Computed values

With PET-MAD-S 1.6 (machine-learned potential), we obtain for CaCuMg [P2₁/c] a G_Hill of 18.99 GPa, a Young's modulus (Voigt–Reuss–Hill average) of 49.12 GPa, a VRH Poisson's ratio of 0.293, a polycrystalline longitudinal elastic wave velocity v_l of 4.593 km s⁻¹, a polycrystalline transverse sound velocity of 2.484 km s⁻¹ and a Debye temperature Θ_D from the average sound velocity of 290.2 K.

Calculations on C₇Hf₄Zr₃ [R3m] with WC yield a DOS near E_F (about ±0.4 eV) of 0.156 states/eV per atom.

With MACE-MPA-0+D3(BJ) (machine-learned potential), we obtain for the (110) surface of LiCaCoH6 [F-43m] (7.1 Å film) a specific surface energy of 0.88 J m-2.

With r2SCAN, we obtain for Ca₂CoNPt [P4/mmm] (remark: doubtful: a missing or small moment may come from starting with too little spin, or none) a DOS near E_F (about ±0.4 eV) of 0.480 states/eV per atom.

Calculations on the (11-20) surface of ScAgGa [P63/mmc] (8.9 Å film) with r2SCAN yield a DOS near E_F (about ±0.2 eV) of 0.675 states/eV per atom.

Calculations on Li at the Ge position (LiGe) in pyrite-type GeN₂ (1 in 8) with vdW-DF2 (remark: doubtful: it includes the strain energy of another functional's geometry) yield a substitution energy of -0.09 eV.

With MACE-MPA-0 (machine-learned potential), we obtain for Hg at the Ag position (HgAg) (site 1 of 2) in Ag₂BaSe₃SnTe [P1] (1 in 8) a substitution energy of 0.07 eV.

With r2SCAN, we obtain for Ge₅Si₂ [R3m] a theoretical width of the largest electronic gap close to E_F of 0.649 eV and a theoretical energy separation between the highest filled and lowest empty states of 0.649 eV.

With vdW-DF3-opt2, we obtain for the (10-10) surface of Y3Ni2CuAl3 [P-62m] (12.1 Å film) (remark: doubtful: it includes the strain energy of another functional's geometry) a specific surface energy of 1.70 J m-2.

With EV93, we obtain for Ca2MnTaO6 [P21/m] a DOS near E_F (about ±0.4 eV) of 0.085 states/eV per atom, a spin polarization P close to the Fermi level of 99.99 % and a highest spin moment of any atom of 3.671 μ_B.

Calculations on Cu₂Ni₄Pd [Cm] with r2SCAN yield a ρ_calc of 9.675 g cm⁻³, an average nearest-neighbor distance of 2.466 Å, a cell parameter a of 8.040 Å, a unit cell dimension b of 3.590 Å, a lattice parameter c of 5.622 Å and a lattice parameter β (conventional cell) of 97.90 degrees.

Calculations on Hg at the Cd position (HgCd) (site 2 of 2) in Cd₃S₄Zn [P-4m2] (1 in 12) with LDA yield a theoretical width of the largest electronic gap close to E_F of 0.964 eV and a theoretical energy separation between the highest filled and lowest empty states of 0.964 eV.